DD-PBE0 on HSE06 geometries gives N on the O site complexed with Y on the La site in A-type La₂O₃ (charge 0, spin 1/2, on the O site with 6 La at a mean 2.73 Å, about Cs symmetry, nucleus: La with 6 O at 2.36 to 2.76 Å and 1 N at 2.77 Å, 2.77 Å from the atom with the most spin, mean of 2 alike) (remark: the isotropic part lacks core polarization) an isotropic part of the ¹³⁹La hyperfine tensor of 10.7 MHz and an axial component T of the ¹³⁹La A-tensor (A∥ = a_iso + 2T) of 11.3 MHz.